Calculated properties

Compound & Symmetry & Case & Method & Remark & Calculated E_g [eV] \\
\hline
WRh₃ & P6₃/mmc & (101̄1)-oriented surface, 6.4 Å film & HSE06 & - & 0.0 \\
NiCu3Al3 & R3m & (11-20) surface, 6.7 Å film & r2SCAN & - & 0.0 \\
FeIrB & - & (100) slab, about 8 Å thick (on the ordered crystal's own axes), with Co for the outermost Fe & HSE06 & - & 0.0 \\
NiPdTl12 & I4/mmm & - & PBEsol+DMFT & - & 0.0 \\
Ti₅Fe₄Ga & P4/mmm & (101)-oriented surface, 11.5 Å film & HSE06 & - & 0.0 \\
ordered Ga₀.₅Al₀.₅Te₀.₂₅Se₀.₂₅S₀.₅ & Pm & - & M06-SX & - & 1.9 \\
In4AlP2Sb3 & C2 & (100) surface, 9.7 Å film & HSE12s+SOC & - & 1.3 \\
WPt₂Cu & P4/mmm & (110)-oriented surface, 5.9 Å film & PBEsol & - & 0.0 \\
InGaAlN3 & Pmm2 & - & PBEsol & - & 1.1 \\
SnZnS₂ & Cm & free-standing 2D crystal, 1 layer & HSE06+D3 & - & 2.6 \\
Y₃PdAg₂ & P3̄m1 & (112̄0)-oriented surface, 7.5 Å film & HSE06 & - & 0.0 \\
NaAuSe₂ & P2₁/c & (010)-oriented surface, 12.5 Å film & r2SCAN & - & 0.2 \\
Ba₂HgAsBi & Cmc2₁ & (100)-oriented surface, 9.5 Å film & vdW-DF3-opt2 & doubtful: the gap is so narrow that the bands may be crossed or inverted & 0.1 \\
Zr₄CN₃ & P3̄m1 & - & r2SCAN+D3(BJ)-ATM & - & 0.0 \\
CoNi₂Ga₆ & P3̄m1 & - & PBEsol & - & 0.0 \\
CdSr₂Ca₂O₅ & Cm & - & HSE06 & - & 4.1 \\